DFT results

[MACE-MPA-0 (machine-learned potential)] Nb2PtCo3 (R-3m, rhombohedral): V/N = 13.8 Å³/atom